Calculated properties

r2SCAN gives Ba3Ge2Bi (Pmc2_1, No. 26) a plasma frequency of 2.03 eV, a rms Fermi velocity of 3.54 ×10⁵ m/s, a resistivity times mean free path of 53.1 ×10⁻¹⁶ Ω m², a lowest plasma frequency of 0.17 eV, a highest plasma frequency of 3.25 eV and a resistivity times mean free path along best axis of 23.0 ×10⁻¹⁶ Ω m².